hexagonal MoSn2 (space group #180) by r2SCAN+rVV10 → computed energy gap 0.00 eV